Relaxed structures from a DFT study of interstitial Ag at the Frank partial of interstitial type in Si (Fd-3m)

They can include metastable forms and reference structures, such as a clean host or a free molecule. Learned potentials proposed many of the starting structures, and made any amorphous part.

The defect in the dipole's cell (AgSi624, net moment 1 μB), relaxed in r2SCAN:
625
Lattice="20.0514 -20.3168 -0.0005 20.2121 20.3168 -0.0013 0 0 15.3992" pbc="T T T"
Si 25.36 -12.414 0.017
Si 25.377 -10.074 0.048
Si 18.665 -9.747 0.024
Si 14.135 -9.128 0.02
Si 20.915 -9.005 0.036
Si 29.99 6.708 0.028
Si 18.809 9.022 0.031
Si 25.59 9.221 0.014
Si 21.055 9.777 0.015
Si 14.327 10.049 0.046
Si 14.33 12.395 0.007
Si 27.663 -9.557 0.087
Si 27.661 -7.182 0.091
Si 14.149 -6.742 0.052
Si 20.949 -6.651 0.068
Si 29.931 -6.633 0.109
Si 23.234 -5.971 0.075
Si 16.388 -5.883 0.068
Si 29.925 -4.256 0.104
Si 23.308 -3.587 0.1
Si 16.406 -3.506 0.112
Si 25.623 -2.907 0.097
Si 11.808 -2.798 0.123
Si 18.689 -2.732 0.112
Si 21.092 2.751 0.105
Si 23.381 3.531 0.088
Si 16.476 3.6 0.127
Si 29.982 4.357 0.059
Si 23.362 5.919 0.057
Si 16.514 5.976 0.088
Si 9.787 6.541 0.122
Si 18.794 6.669 0.068
Si 25.583 6.832 0.054
Si 12.054 7.117 0.106
Si 12.049 9.494 0.083
Si 25.804 -0.475 0.169
Si 18.756 -0.362 0.172
Si 21.046 0.376 0.158
Si 14.187 2.886 0.157
Si 27.981 2.964 0.167
Si 9.765 4.149 0.172
Si 14.191 0.47 0.271
Si 11.923 -0.292 0.427
Si 28.159 0.483 0.49
Si 8.277 -1.326 1.476
Si 5.987 -1.128 1.603
Si 33.691 -1.093 1.72
Si 5.932 1.131 1.657
Si 33.708 1.172 1.656
Si 31.442 1.454 1.701
Si 3.819 1.953 1.747
Si 37.761 1.987 1.737
Si 22.041 18.359 1.736
Si 19.699 -19.143 1.754
Si 8.499 -3.615 1.85
Si 35.798 -1.941 1.759
Si 22.111 16.019 1.838
Si 19.886 19.163 1.755
Si 24.115 -16.068 1.876
Si 17.567 -15.988 1.863
Si 19.761 -15.201 1.871
Si 26.447 -13.268 1.94
Si 13.103 -13.156 1.902
Si 19.762 -12.869 1.908
Si 15.286 -12.2 1.91
Si 21.997 -12.147 1.922
Si 15.291 -9.845 1.94
Si 10.817 -9.524 1.917
Si 10.861 -7.153 1.904
Si 6.376 -4.739 1.851
Si 33.316 -4.735 1.886
Si 35.608 -4.246 1.868
Si 31.213 3.756 1.926
Si 6.362 4.727 1.9
Si 33.338 4.839 1.887
Si 28.831 7.312 1.95
Si 22.207 9.038 1.944
Si 28.883 9.674 1.929
Si 24.427 9.915 1.935
Si 17.701 12.158 1.909
Si 24.428 12.271 1.895
Si 19.933 12.89 1.895
Si 13.25 13.25 1.934
Si 26.609 13.256 1.88
Si 19.918 15.222 1.853
Si 28.75 -10.47 2.014
Si 22.023 -9.811 1.957
Si 24.3 -9.192 1.972
Si 17.521 -9.001 1.952
Si 31.011 -7.547 2.014
Si 24.328 -6.826 1.999
Si 17.541 -6.64 1.986
Si 26.61 -6.219 2.015
Si 12.989 -6.007 1.98
Si 19.807 -5.872 1.994
Si 26.656 -3.806 2.041
Si 12.979 -3.576 2.038
Si 19.852 -3.508 2.026
Si 22.151 -2.785 2.025
Si 15.246 -2.728 2.043
Si 24.528 2.757 2.028
Si 19.924 3.529 2.027
Si 19.941 5.894 1.995
Si 26.732 6.111 1.994
Si 13.126 6.184 2.031
Si 22.202 6.672 1.979
Si 15.403 6.818 2.009
Si 8.702 7.471 2.032
Si 15.42 9.183 1.972
Si 17.692 9.82 1.951
Si 10.969 10.399 2.015
Si 28.926 -3.154 2.059
Si 22.237 -0.407 2.059
Si 24.554 0.348 2.071
Si 17.601 0.423 2.1
Si 17.629 2.798 2.05
Si 10.803 3.144 2.131
Si 26.757 3.679 2.06
Si 13.087 3.783 2.072
Si 15.328 -0.337 2.165
Si 10.875 0.713 2.429
Si 28.861 -0.688 2.493
Si 8.811 -0.06 3.338
Si 4.998 -1.909 3.55
Si 30.873 0.094 3.463
Si 7.13 1.596 3.58
Si 34.668 1.965 3.602
Si 20.72 -18.343 3.688
Si 32.538 -1.573 3.663
Si 2.836 -1.153 3.656
Si 36.803 -1.138 3.686
Si 2.809 1.157 3.669
Si 36.808 1.177 3.68
Si 18.891 18.358 3.696
Si 20.831 -16.003 3.789
Si 23.049 -15.27 3.804
Si 16.481 -15.21 3.793
Si 23.083 -12.957 3.842
Si 16.445 -12.888 3.828
Si 18.657 -12.09 3.837
Si 11.966 -10.193 3.838
Si 7.567 -7.652 3.818
Si 9.709 -6.505 3.817
Si 5.166 -4.194 3.765
Si 9.726 -4.121 3.799
Si 32.251 -3.871 3.812
Si 7.447 3.873 3.822
Si 34.528 4.257 3.796
Si 29.993 6.622 3.844
Si 32.135 7.763 3.825
Si 27.734 10.308 3.849
Si 21.048 12.119 3.825
Si 23.255 12.941 3.813
Si 16.614 12.955 3.836
Si 16.634 15.271 3.794
Si 23.211 15.26 3.771
Si 18.846 16.014 3.778
Si 25.364 -12.406 3.864
Si 25.382 -10.064 3.894
Si 18.663 -9.75 3.872
Si 27.669 -9.545 3.932
Si 14.13 -9.14 3.866
Si 20.912 -9.009 3.884
Si 27.667 -7.164 3.936
Si 14.148 -6.75 3.898
Si 20.939 -6.658 3.916
Si 29.929 -6.584 3.933
Si 23.219 -5.977 3.926
Si 16.386 -5.887 3.913
Si 23.352 3.53 3.949
Si 29.971 4.236 3.853
Si 23.35 5.918 3.911
Si 16.516 5.974 3.936
Si 18.794 6.668 3.917
Si 25.571 6.825 3.912
Si 18.808 9.021 3.88
Si 25.583 9.217 3.869
Si 12.056 9.477 3.926
Si 21.054 9.776 3.865
Si 14.331 10.043 3.895
Si 14.339 12.389 3.857
Si 29.942 -4.178 3.954
Si 23.267 -3.6 3.957
Si 16.404 -3.509 3.957
Si 25.552 -2.895 3.971
Si 11.807 -2.799 3.973
Si 18.688 -2.734 3.954
Si 18.757 -0.363 4.005
Si 21.047 0.376 3.98
Si 21.074 2.751 3.958
Si 14.189 2.885 4.005
Si 27.919 2.862 3.986
Si 16.48 3.599 3.975
Si 9.763 4.145 4.021
Si 9.788 6.537 3.97
Si 12.057 7.105 3.953
Si 25.55 -0.467 4.088
Si 14.191 0.469 4.118
Si 11.923 -0.293 4.275
Si 27.79 0.322 4.291
Si 8.27 -1.324 5.326
Si 31.392 1.398 5.371
Si 5.979 -1.127 5.455
Si 5.923 1.132 5.511
Si 33.674 1.166 5.496
Si 19.728 -19.146 5.624
Si 35.822 -1.943 5.623
Si 33.72 -1.098 5.594
Si 3.806 1.951 5.602
Si 37.8 1.986 5.619
Si 22.047 18.357 5.598
Si 19.895 19.161 5.625
Si 24.113 -16.071 5.727
Si 17.568 -15.988 5.709
Si 19.761 -15.202 5.719
Si 13.095 -13.175 5.741
Si 10.862 -7.162 5.748
Si 6.372 -4.733 5.703
Si 33.329 -4.742 5.734
Si 35.618 -4.248 5.717
Si 8.497 -3.612 5.7
Si 31.205 3.696 5.735
Si 6.36 4.725 5.749
Si 33.322 4.817 5.724
Si 24.423 12.277 5.745
Si 19.936 12.887 5.749
Si 26.603 13.264 5.732
Si 19.924 15.22 5.708
Si 22.115 16.018 5.693
Si 26.445 -13.27 5.787
Si 19.762 -12.872 5.756
Si 15.278 -12.21 5.755
Si 21.995 -12.151 5.77
Si 15.285 -9.855 5.786
Si 22.018 -9.817 5.805
Si 10.816 -9.538 5.759
Si 24.294 -9.2 5.82
Si 17.514 -9.01 5.799
Si 31.016 -7.56 5.823
Si 24.315 -6.838 5.847
Si 17.53 -6.65 5.834
Si 12.989 -6.012 5.826
Si 19.792 -5.884 5.843
Si 19.937 5.894 5.848
Si 26.734 6.074 5.835
Si 22.198 6.673 5.834
Si 28.844 7.262 5.773
Si 22.203 9.039 5.796
Si 15.422 9.178 5.822
Si 28.891 9.639 5.762
Si 17.694 9.815 5.804
Si 24.421 9.922 5.784
Si 10.97 10.389 5.841
Si 17.705 12.152 5.765
Si 13.256 13.244 5.78
Si 28.749 -10.475 5.857
Si 26.597 -6.232 5.861
Si 26.631 -3.823 5.882
Si 12.98 -3.579 5.885
Si 19.825 -3.52 5.878
Si 28.908 -3.185 5.91
Si 22.111 -2.797 5.882
Si 15.246 -2.73 5.89
Si 22.128 -0.418 5.934
Si 17.603 0.421 5.943
Si 24.493 2.746 5.89
Si 17.627 2.797 5.904
Si 19.919 3.528 5.885
Si 26.748 3.624 5.9
Si 13.089 3.78 5.922
Si 13.127 6.18 5.881
Si 15.405 6.814 5.859
Si 8.7 7.467 5.878
Si 15.33 -0.338 6.01
Si 24.38 0.343 5.966
Si 10.803 3.143 5.98
Si 28.816 -0.729 6.232
Si 10.879 0.712 6.278
Si 8.815 -0.06 7.185
Si 30.831 0.112 7.18
Si 4.997 -1.908 7.407
Si 7.135 1.596 7.426
Si 34.632 1.958 7.447
Si 32.478 -1.577 7.489
Si 2.835 -1.153 7.519
Si 2.807 1.157 7.535
Si 36.78 1.176 7.53
Si 20.717 -18.346 7.565
Si 20.822 -16.006 7.642
Si 16.478 -15.215 7.637
Si 5.166 -4.193 7.62
Si 9.728 -4.121 7.645
Si 32.238 -3.886 7.648
Si 36.792 -1.139 7.559
Si 34.524 4.253 7.635
Si 16.635 15.271 7.646
Si 23.211 15.259 7.628
Si 18.846 16.015 7.63
Si 18.883 18.359 7.562
Si 23.041 -15.276 7.655
Si 23.075 -12.966 7.693
Si 16.441 -12.894 7.673
Si 25.356 -12.42 7.713
Si 18.652 -12.097 7.683
Si 11.965 -10.197 7.682
Si 25.37 -10.083 7.742
Si 18.655 -9.758 7.719
Si 14.129 -9.143 7.713
Si 20.902 -9.021 7.732
Si 7.572 -7.659 7.657
Si 14.145 -6.753 7.747
Si 29.931 -6.676 7.748
Si 9.712 -6.506 7.661
Si 29.947 -4.313 7.73
Si 7.447 3.875 7.671
Si 29.983 4.203 7.68
Si 30.003 6.6 7.677
Si 25.576 6.83 7.745
Si 32.136 7.758 7.665
Si 18.807 9.021 7.735
Si 25.586 9.219 7.706
Si 21.053 9.776 7.719
Si 14.331 10.04 7.744
Si 27.742 10.299 7.681
Si 21.047 12.119 7.681
Si 14.339 12.384 7.706
Si 23.256 12.939 7.668
Si 16.613 12.955 7.687
Si 27.657 -9.569 7.777
Si 27.651 -7.197 7.777
Si 20.923 -6.672 7.764
Si 23.2 -6 7.774
Si 16.381 -5.891 7.764
Si 23.236 -3.625 7.802
Si 16.396 -3.512 7.809
Si 25.519 -2.942 7.814
Si 11.81 -2.799 7.821
Si 18.675 -2.738 7.809
Si 21.073 2.75 7.82
Si 27.925 2.814 7.822
Si 23.359 3.533 7.819
Si 16.477 3.598 7.828
Si 23.353 5.92 7.766
Si 16.515 5.974 7.79
Si 9.787 6.537 7.819
Si 18.793 6.668 7.772
Si 12.056 7.108 7.799
Si 12.054 9.481 7.768
Si 25.472 -0.514 7.903
Si 18.723 -0.365 7.869
Si 20.993 0.375 7.857
Si 14.188 2.885 7.857
Si 9.764 4.146 7.87
Si 27.702 0.23 8.033
Si 14.198 0.469 7.969
Si 11.929 -0.292 8.125
Si 31.342 1.402 9.132
Si 8.28 -1.326 9.174
Si 5.991 -1.127 9.304
Si 33.62 1.159 9.331
Si 33.633 -1.104 9.449
Si 5.938 1.132 9.361
Si 19.684 -19.144 9.487
Si 8.501 -3.615 9.548
Si 35.756 -1.935 9.479
Si 3.824 1.952 9.452
Si 37.74 1.979 9.488
Si 22.11 16.02 9.547
Si 22.036 18.36 9.458
Si 19.88 19.162 9.49
Si 24.114 -16.069 9.577
Si 17.546 -15.994 9.564
Si 19.744 -15.212 9.571
Si 26.443 -13.271 9.638
Si 13.1 -13.166 9.583
Si 19.745 -12.884 9.607
Si 15.282 -12.208 9.6
Si 21.979 -12.17 9.621
Si 15.286 -9.851 9.634
Si 10.821 -9.529 9.603
Si 17.513 -9.01 9.648
Si 10.863 -7.157 9.595
Si 6.378 -4.741 9.551
Si 33.322 -4.748 9.573
Si 35.609 -4.246 9.563
Si 28.87 -3.452 9.648
Si 31.218 3.705 9.583
Si 6.361 4.725 9.6
Si 33.329 4.824 9.56
Si 28.863 7.275 9.607
Si 22.207 9.04 9.647
Si 28.895 9.647 9.6
Si 24.43 9.911 9.632
Si 17.699 12.158 9.621
Si 24.43 12.268 9.594
Si 19.932 12.89 9.602
Si 13.249 13.239 9.626
Si 26.611 13.253 9.577
Si 19.918 15.223 9.564
Si 28.746 -10.479 9.708
Si 21.997 -9.84 9.655
Si 24.27 -9.237 9.669
Si 31.014 -7.578 9.675
Si 24.278 -6.887 9.694
Si 17.529 -6.65 9.684
Si 26.553 -6.308 9.708
Si 12.991 -6.008 9.676
Si 19.79 -5.888 9.694
Si 26.572 -3.928 9.714
Si 12.98 -3.577 9.737
Si 19.823 -3.523 9.73
Si 22.109 -2.807 9.736
Si 15.246 -2.729 9.745
Si 19.917 3.529 9.74
Si 26.789 3.668 9.712
Si 19.939 5.894 9.701
Si 26.744 6.098 9.664
Si 13.124 6.188 9.733
Si 22.201 6.675 9.686
Si 15.403 6.818 9.711
Si 8.699 7.465 9.728
Si 15.418 9.183 9.676
Si 17.69 9.82 9.657
Si 10.97 10.378 9.693
Si 28.706 -1.11 9.777
Si 22.123 -0.423 9.783
Si 24.38 0.332 9.806
Si 17.599 0.423 9.813
Si 24.531 2.743 9.751
Si 17.625 2.798 9.757
Si 10.803 3.145 9.83
Si 13.087 3.785 9.773
Si 15.328 -0.337 9.871
Si 10.882 0.713 10.127
Si 30.583 -0.122 10.664
Si 8.82 -0.063 11.036
Si 5.009 -1.912 11.251
Si 32.354 -1.578 11.339
Si 7.143 1.597 11.279
Si 34.513 1.954 11.315
Si 20.727 -18.345 11.4
Si 2.85 -1.153 11.362
Si 36.735 -1.135 11.415
Si 2.816 1.157 11.376
Si 36.688 1.18 11.398
Si 18.84 18.366 11.417
Si 20.822 -16.006 11.49
Si 23.041 -15.276 11.505
Si 16.454 -15.222 11.493
Si 23.072 -12.966 11.543
Si 16.426 -12.898 11.528
Si 18.64 -12.105 11.536
Si 11.99 -10.142 11.532
Si 7.576 -7.665 11.506
Si 9.714 -6.51 11.512
Si 5.17 -4.198 11.466
Si 9.729 -4.124 11.496
Si 32.218 -3.9 11.479
Si 7.449 3.876 11.522
Si 34.49 4.254 11.495
Si 30.076 6.758 11.531
Si 32.196 7.837 11.517
Si 27.749 10.291 11.53
Si 21.049 12.12 11.529
Si 23.259 12.937 11.514
Si 16.603 12.967 11.541
Si 16.616 15.285 11.503
Si 23.214 15.257 11.474
Si 18.831 16.02 11.483
Si 25.354 -12.423 11.565
Si 25.367 -10.086 11.594
Si 18.646 -9.766 11.572
Si 27.654 -9.576 11.631
Si 14.15 -9.114 11.565
Si 20.892 -9.035 11.584
Si 27.647 -7.207 11.632
Si 14.156 -6.733 11.598
Si 20.911 -6.689 11.617
Si 29.927 -6.689 11.605
Si 23.185 -6.035 11.627
Si 16.392 -5.879 11.616
Si 29.935 -4.338 11.591
Si 28.11 3.241 11.644
Si 30.135 4.436 11.553
Si 23.362 5.919 11.613
Si 16.514 5.976 11.64
Si 18.793 6.669 11.621
Si 25.589 6.814 11.597
Si 18.808 9.022 11.584
Si 25.594 9.208 11.559
Si 12.049 9.491 11.63
Si 21.054 9.777 11.568
Si 14.327 10.048 11.598
Si 14.329 12.395 11.562
Si 23.22 -3.671 11.652
Si 16.406 -3.503 11.663
Si 25.497 -3.018 11.664
Si 11.809 -2.799 11.673
Si 18.688 -2.732 11.665
Si 25.412 -0.606 11.736
Si 18.751 -0.362 11.731
Si 21.037 0.377 11.726
Si 21.082 2.75 11.666
Si 14.186 2.888 11.708
Si 23.366 3.533 11.658
Si 16.475 3.6 11.679
Si 9.765 4.149 11.721
Si 9.787 6.541 11.671
Si 12.055 7.115 11.654
Si 27.707 -0.543 11.793
Si 14.192 0.471 11.823
Si 11.925 -0.292 11.978
Si 29.256 1.211 12.057
Si 8.282 -1.327 13.024
Si 5.993 -1.128 13.153
Si 5.937 1.131 13.209
Si 33.407 1.187 13.18
Si 19.7 -19.144 13.315
Si 35.657 -1.898 13.327
Si 33.501 -1.071 13.299
Si 3.824 1.953 13.298
Si 37.761 1.982 13.302
Si 22.048 18.356 13.292
Si 19.896 19.163 13.316
Si 24.115 -16.068 13.426
Si 17.551 -15.992 13.408
Si 19.747 -15.207 13.418
Si 10.864 -7.154 13.45
Si 6.378 -4.743 13.399
Si 33.294 -4.724 13.433
Si 35.579 -4.219 13.415
Si 8.501 -3.617 13.398
Si 24.431 12.268 13.442
Si 19.932 12.891 13.448
Si 26.612 13.252 13.425
Si 19.917 15.224 13.408
Si 22.111 16.017 13.392
Si 26.445 -13.269 13.49
Si 13.112 -13.116 13.455
Si 19.75 -12.878 13.457
Si 15.294 -12.184 13.463
Si 21.985 -12.161 13.472
Si 15.294 -9.832 13.491
Si 22.007 -9.829 13.506
Si 10.824 -9.525 13.46
Si 24.283 -9.221 13.523
Si 17.522 -8.998 13.503
Si 24.305 -6.865 13.548
Si 17.539 -6.639 13.539
Si 12.992 -6.006 13.528
Si 19.802 -5.877 13.548
Si 28.965 -3.384 13.532
Si 31.118 1.59 13.475
Si 6.362 4.727 13.45
Si 33.367 4.887 13.451
Si 19.941 5.895 13.547
Si 26.751 6.106 13.537
Si 22.203 6.675 13.531
Si 28.866 7.29 13.471
Si 22.208 9.039 13.494
Si 15.418 9.184 13.524
Si 28.894 9.658 13.463
Si 17.69 9.82 13.504
Si 24.432 9.911 13.479
Si 17.7 12.157 13.464
Si 13.237 13.257 13.483
Si 28.746 -10.474 13.564
Si 31 -7.548 13.554
Si 26.584 -6.273 13.562
Si 26.66 -3.887 13.566
Si 12.981 -3.576 13.588
Si 19.844 -3.512 13.584
Si 22.14 -2.796 13.588
Si 15.248 -2.727 13.595
Si 24.562 2.749 13.567
Si 17.627 2.799 13.605
Si 19.92 3.53 13.585
Si 26.814 3.676 13.595
Si 13.086 3.786 13.623
Si 31.223 3.894 13.553
Si 13.123 6.189 13.584
Si 15.402 6.819 13.56
Si 8.7 7.469 13.582
Si 10.965 10.399 13.559
Si 22.21 -0.413 13.652
Si 15.329 -0.336 13.72
Si 24.511 0.339 13.692
Si 17.602 0.423 13.66
Si 10.803 3.146 13.681
Ag 28.884 -0.959 13.903
Si 10.878 0.714 13.979
Si 8.817 -0.062 14.887
Si 5.007 -1.913 15.099
Si 7.139 1.597 15.128
Si 34.552 1.961 15.082
Si 20.726 -18.343 15.239
Si 2.847 -1.153 15.205
Si 36.761 -1.13 15.218
Si 2.815 1.157 15.22
Si 36.72 1.186 15.201
Si 18.859 18.365 15.233
Si 20.825 -16.003 15.337
Si 16.482 -15.214 15.348
Si 5.17 -4.199 15.314
Si 9.728 -4.122 15.347
Si 32.36 -1.544 15.269
Si 30.679 0.198 15.28
Si 16.615 15.284 15.336
Si 23.214 15.256 15.321
Si 18.832 16.02 15.324
Si 23.044 -15.272 15.354
Si 23.079 -12.961 15.393
Si 16.444 -12.889 15.381
Si 18.656 -12.089 15.388
Si 11.969 -10.17 15.392
Si 7.573 -7.658 15.361
Si 9.713 -6.506 15.365
Si 32.217 -3.87 15.368
Si 7.449 3.876 15.372
Si 34.528 4.254 15.354
Si 32.148 7.794 15.386
Si 27.745 10.302 15.389
Si 21.05 12.119 15.375
Si 23.259 12.935 15.363
Si 16.604 12.966 15.381
